Calculated properties

gaseous RuH(CH3O)Cl2(CO)2 by PW6B95-D3(BJ)//ωB97X-D3(BJ) -> energy of the triplet relative to the singlet 25.5 kJ/mol
cubic diamond (carbon), Os(C), charge -1, spin 1/2, about C3v symmetry, nucleus: Os with 12 C at 1.82 to 2.59 Å, part of the defect and with the most spin by DD-PBE0 on HSE06 geometries -> net spin on the atom (in its Voronoi cell) 0.270 electrons
4H-SiC in P63mc, As on Si's site next to Cl on C's site, on the hexagonal site of Si and the quasi-cubic site of C, net spin 0 μB at charge +2 and 1 μB at charge +1, in a metastable form at charge +1 by DFT (r2SCAN) (remark: such values missed their lab check) -> relaxation energy (charge +2, from the geometry of charge +1) 0.66 eV, Huang Rhys factor (charge +2, from the geometry of charge +1) 13, effective phonon energy (charge +2, along the +2/+1 configuration coordinate) 48 meV, relaxation energy (charge +1, from the geometry of charge +2) 0.36 eV, Huang Rhys factor (charge +1, from the geometry of charge +2) 7.5, effective phonon energy (charge +1, along the +2/+1 configuration coordinate) 40 meV
GaAs (gallium monoarsenide), Nᵢ, charge +1, Cs symmetry, local vibrational mode: the 2nd highest of 3 by PBEsol at r2SCAN's lattice (remark: the structure may be metastable in r2SCAN) -> harmonic wavenumber (64-site cell, one k-point) 637 cm-1
an extra Ir atom in amorphous Zr2Al2O7, charge +2, mean over cells' lowest sites by DFT (r2SCAN) (remark: a learned potential made the glass) -> Bader charge of Ir 0.93 e, net spin moment 1 μB
gas-phase ion-pair formation e⁻ + MgCp2(NH3) → MgCp(NH3)⁺ + Cp⁻ + e⁻ by ωB97M-V//ωB97X-D3(BJ) (remark: not checked against measurements) -> thermochemical threshold energy at 0 K 6.30 eV
reaction Rh(cod)(Cp)* → Rh(cyclo[CH2CH2CHCHCH2CHCHCH])(Cp)* + H* on Rh(111) precovered with 7.6 CO per nm², 1.57 nm² cell, cod: 1,5-cyclooctadiene by optB88-vdW//rev-vdW-DF2 (remark: the same calculation in rev-vdW-DF2 missed its lab check on clean surfaces' barriers; the barrier may be too high, as the path starts above the reactants' lowest state) -> activation barrier from the adsorbed reactant 0.92 eV, energy of the transition state less that on the clean surface, both relative to the gas -0.82 eV
amorphous multicomponent oxide with In, Ga and Zn cations in a mole ratio of 3:2:1, Zn atom (bonded to 5 O; 2.35 Å from the defect) at interstitial H (charge -1; as a hydroxyl; nearest metals Zn at 2.2 Å, Zn at 2.4 Å, Zn at 2.5 Å, In at 3.0 Å and In at 3.1 Å) by LAK on r2SCAN geometries (remark: such values missed their lab check; a learned potential made the glass; the structure isn't a minimum in HSE06; it may ionize in a larger cell; metals trap two of the electrons, and in HSE06 such forms are almost never as stable as charge +1) -> quadrupole coupling C_Q of ⁶⁷Zn 16.2 MHz
bixbyite diindium trioxide in Ia-3, cubic, C(O)-Ga(In), ground-state configuration in each charge state by hybrid DFT (HSE06) (remark: the supercell may bias an open shell's anisotropy; not checked against measurements) -> slope of the formation energy with tensile biaxial strain in the (001) plane (charge +3, Fermi level at the valence band top, minimum over orientations) -247 meV/%, slope of the formation energy with tensile biaxial strain in the (001) plane (charge +3, Fermi level at the valence band top, maximum over orientations) -34 meV/%, slope of the formation energy with tensile strain under uniaxial stress along [110] (charge +3, Fermi level at the valence band top, minimum over orientations) -115 meV/%, slope of the formation energy with tensile strain under uniaxial stress along [110] (charge +3, Fermi level at the valence band top, maximum over orientations) 25 meV/%
MgF2 in P42/mnm, rutile-type structure, in shear on (001) along [010], other stresses relaxed by DFT (r2SCAN) (remark: on a coarse k-mesh that may miss the band edges) -> band gap (at r2SCAN's highest stress) 6.74 eV
amorphous multicomponent oxide with In, Ga and Zn cations in a mole ratio of 1:4:1, O atom (bonded to 1 In and 3 Ga; 2.92 Å from the defect) at an O vacancy holding two H (charge +2; as one H on metal and a hydroxyl; the missing O was bonded to 1 In, 1 Ga and 1 Zn; nearest metals Ga at 2.0 Å, In at 2.2 Å, Zn at 2.2 Å, Ga at 3.2 Å and Ga at 3.8 Å) by HSE06 on r2SCAN geometries (remark: such values missed their lab check; a learned potential made the glass) -> quadrupole coupling C_Q of ¹⁷O 2.46 MHz
reaction AlCpCl2* → AlCl2* + (Cp)* on Al-terminated D023-ZrAl3(110) by RPBE//rev-vdW-DF2 -> activation barrier from the adsorbed reactant 0.31 eV, energy of the transition state relative to the gas-phase reactant -0.77 eV
reaction Al(CH3CH(CH2)CH3)3(g) + Ru(dmbd)(CO)3(g) → RuAl(s) + dmbd(g) + 3 CH3C(CH2)CH3(g) + 3 CO(g) + 3/2 H2(g), dmbd: 2,3-dimethylbutadiene by RPBE//rev-vdW-DF2 (remark: this method missed its lab check, putting depositions too far uphill) -> electronic reaction energy 2.59 eV, reaction free energy with each gas at 1 bar (200 °C) -2.59 eV, reaction free energy with each gas at 1 bar (300 °C) -3.53 eV, reaction free energy with each gas at 1 bar (400 °C) -4.48 eV
amorphous ternary oxide containing indium and gallium in a mole ratio of 1 to 1, O atom (bonded to 2 In and 1 Ga; 2.14 Å from the defect) at interstitial H (charge -1; as a hydroxyl; nearest metals In at 2.4 Å, Ga at 2.6 Å, In at 2.8 Å, Ga at 3.1 Å and Ga at 3.3 Å) by DFT (r2SCAN) (remark: such values missed their lab check; a learned potential made the glass; metals trap two of the electrons, and in HSE06 such forms are almost never as stable as charge +1) -> quadrupole coupling C_Q of ¹⁷O 4.85 MHz, field-gradient asymmetry η 0.77
Si dangling bond with N_3 back-bonding and an added Br, near the SiO₂-on-Si₃N₄ interface, within non-crystalline Si₃N₄, 6.8 Å from interface no. 1 by hybrid DFT (HSE06) (remark: one site in one model; the site was built around H, so may be tight; a lower structure may be missing; not checked against measurements) -> binding energy (positive if bound) relative to a free Br atom (charge +1 before and after) -0.65 eV, binding energy (positive if bound) relative to a free Br atom (Fermi level at mid-gap of amorphous Si3N4) 1.16 eV, binding energy (positive if bound) relative to a free Br atom (Fermi level at the CBM of amorphous Si3N4) 1.42 eV
individual Na atom on the (100) surface of Pt by r2SCAN+rVV10 -> distance to the nearest Pt atom (at the easiest hop's saddle) 2.84 Å, height above the clean surface's outermost atom (at the easiest hop's saddle) 2.45 Å, Bader charge (at the easiest hop's saddle) 0.88 e, magnitude of its Hirshfeld spin moment (at the easiest hop's saddle) 0.00 μB
bare rutile TiO₂(110), band of the skeletal bend at Ti bonded to six O (mixed with the symmetric Hf-O stretch of O bonded to Hf and two Ti; one mode per cell) at the reacting site after the step HfCl4 → HfCl3* + Cl*, supercell cross-section 1.1 nm² by DFT-PBEsol (remark: not checked against measurements; the product may have lower forms) -> infrared intensity (per cell, field normal to the surface) 95 km/mol
Si₂Ge-back-bonded Ge dangling bond near the interface of SiO₂ with strain-free Si₀.₅Ge₀.₅(001), 0.5 Å into the Si0.5Ge0.5 from interface 2, total charge +1, reaction: Ge-H → bare Ge + H in a nearby bond by DFT (r2SCAN) (remark: one path at one site in one model; the products have a lower arrangement; the same calculation in HSE06 missed its lab check) -> energy of the final state relative to the neutral passivated site alone and a hole at the valence edge of Si0.5Ge0.5 2.06 eV
single interstitial Sb atom in a-TiB₂, geometry-optimized from the largest cavities, site average by PBEsol on r2SCAN geometries (remark: the same calculation in r2SCAN missed its lab check; a learned potential made the glass; an estimate, as the glass settled further at some sites; the glass settled further at some sites; other atoms move most in some hops; single hops understate the barrier to diffusion) -> solution energy at the easiest hop's saddle (against bulk Sb) 4.96 eV
gaseous RhO(OH)2, name: dihydroxooxorhodium by binary-encounter-Bethe (BEB) theory on G0W0 levels//ωB97X-D3(BJ) (remark: not checked against measurements) -> electron-impact ionization rate coefficient (Maxwellian electrons, kT = 2 eV) 1.9e-16 m³/s, electron-impact ionization rate coefficient (Maxwellian electrons, kT = 3 eV) 1.7e-15 m³/s, electron-impact ionization rate coefficient (Maxwellian electrons, kT = 5 eV) 1.2e-14 m³/s, electron-impact ionization rate coefficient (Maxwellian electrons, kT = 10 eV) 6.7e-14 m³/s
amorphous multicomponent oxide with In, Ga and Zn cations in a mole ratio of 1:2:1, O atom (neighbours Ga at 1.93 Å (which has 5 O), Ga at 1.95 Å (4 O), Zn at 1.98 Å (4 O), Zn at 2.16 Å (5 O)), sample 5, generated by quenching, no defect introduced, smeared by 1 eV, energy axis anchored to the peak position measured for ZnO by LAK with a full core hole on r2SCAN geometries (remark: not checked against measurements; a learned potential made the glass) -> peak cross-section of the O K-edge absorption (the only peak) 1.22 Mb
Ga7AlAs8 in F-43m, Nb on Ga's site, an ordered alloy, on the 4a site with 4 As neighbours at a mean 2.46 Å by DD-RSH-CAM -> distance from the Nb atom to its nearest neighbour, As (charge +1) 2.50 Å, displacement of the Nb atom from the lattice site (charge +1) 0.09 Å, distance from the Nb atom to its nearest neighbour, As (charge 0) 2.51 Å, displacement of the Nb atom from the lattice site (charge 0) 0.04 Å
clean Ta(110) surface, surface Ta atom (bonded to 10 Ta, and to O and C of the adsorbate; 0.1 Å above the adsorbate-free surface's top heavy atom; one of 5 alike) beside the adsorbed product of the step Mo(CO)6 → Mo(CO)5* + CO*, surface coverage 0.81 nm⁻² by r2SCAN on r2SCAN+rVV10 geometries (remark: the product may have lower forms) -> Bader charge of Ta (ground state) 0.31 e, Bader charge of Ta (with the core hole, counting its charge) -0.41 e, range of the initial-state Ta 4f7/2 shifts over the like atoms (highest less lowest) 0.41 eV
gas-phase dissociative electron attachment e⁻ + Y(OEt)3 → Y(OEt)2⁻ + OEt by r2SCAN-D4//ωB97X-D3(BJ) (remark: not checked against measurements; a structure keeps a stray imaginary mode) -> thermochemical threshold energy at 0 K 3.82 eV
the reaction Ir(CH2CHCH2)3* → Ir(CH2CHCH2)2(CH2CCH2)* + H* on Ir(211) precovered with 7.7 NH per nm², 1.82 nm² cell by harmonic transition-state theory on r2SCAN+rVV10//rev-vdW-DF2 (remark: the same calculation in rev-vdW-DF2 missed its lab check on clean surfaces' barriers; may be too fast, as any rise to the separated fragments isn't counted) -> log10 of the forward rate constant in s⁻¹ (200 °C) 6.1, log10 of the forward rate constant in s⁻¹ (300 °C) 7.2, log10 of the forward rate constant in s⁻¹ (400 °C) 8.1, log10 of the reaction probability per collision from the gas (300 °C, if the layer doesn't block it) 0.0
InP (indium monophosphide) in F-43m, cubic, P-site Se at the 30° In-core Shockley partial, Burgers vector 1/6⟨112⟩, line along ⟨110⟩, glide plane (111), core structure: glide set, with its core atoms paired along the line, one defect per 16.7 Å of line by DFT (r2SCAN) (remark: this method missed its lab check in Si; includes the potential of a charged line, which depends on the cell) -> binding energy to the dislocation (positive if they attract, charge +1) 0.29 eV
α-AlF₃(01-12) with one extra AlF₃ formula unit, ligand transfer F* + Sn(acac)2 → acac* + SnF(acac), which hands acac to the added Al atom (originally bonded to 5 F), 1.92 nm^2 surface supercell by r2SCAN+rVV10 (remark: not checked against measurements) -> energy of the most strongly bound state found (relative to the separated reactants) -3.24 eV
Si(100)-(2×1), with one H on each dimer atom, reaction Si-H* + Ti(C5Me5)(OMe)3 → Si-Ti(C5Me5)(OMe)2* + MeOH (ligand exchange on a hydrogen-ended surface), 1.18 nm² cell by r2SCAN+rVV10 (remark: not checked against measurements; the saddle may be that of another motion) -> activation barrier (from the adsorbed state) 1.22 eV, transition-state energy (relative to the separated reactants) 0.49 eV, reverse barrier (from the adsorbed products) 0.06 eV, overall barrier (largest rise from any state to a later one, desorption included) 1.39 eV
amorphous ternary oxide containing indium and zinc in a mole ratio of 5 to 1, O atom (bonded to 2 In and 1 Zn; to 2 In and 2 Zn without the defect; 2.73 Å from the defect) at an O vacancy holding one H (charge -1; as H on metal; the missing O was bonded to 4 In; nearest metals In at 1.7 Å, In at 2.4 Å, In at 2.4 Å, In at 2.8 Å and Zn at 3.4 Å) by DFT (r2SCAN) (remark: such values missed their lab check; a learned potential made the glass; metals trap two of the electrons, and in HSE06 such forms are almost never as stable as charge +1) -> quadrupole coupling C_Q of ¹⁷O 4.01 MHz, field-gradient asymmetry η 0.29
amorphous ternary oxide containing indium and zinc in a mole ratio of 1 to 2, In atom (bonded to 5 O at 2.10 to 2.33 Å), defect-free, melt-quenched sample 5 by LAK on r2SCAN geometries (remark: such values missed their lab check, which had only other elements; a learned potential made the glass) -> quadrupole coupling C_Q of ¹¹⁵In -129 MHz
pristine (10-10) surface of wurtzite ZnO, ordered monolayer of the phosphonic acid C12H24F3O3P (R-PO(OH)2 → RPO3H* + H*, R = 12,12,12-trifluorododecyl, H* on a surface anion), grafting density 2.98 molecules/nm², 1 per simulation cell by optB88-vdW on rev-vdW-DF2 geometries (remark: not checked against measurements) -> reaction energy per molecule (from the uncoated surface and the gas, negative if favourable) -4.65 eV
polar Pca2_1 ZrO₂(001) slab between two CoAl(110) electrodes held at the same potential, 8 cation monolayers, single-domain state, abrupt contacts to CsCl-type CoAl strained onto the film, P defined relative to centrosymmetric cubic fluorite by r2SCAN+rVV10 (remark: the same calculation in HSE06 missed its lab check; the electrode is strained by up to 6.5%; sensitive to spin) -> electron barrier (interface that the polarization points away from) 1.12 eV, electron barrier (interface that the polarization points toward) 2.24 eV, hole barrier (interface that the polarization points toward) 2.18 eV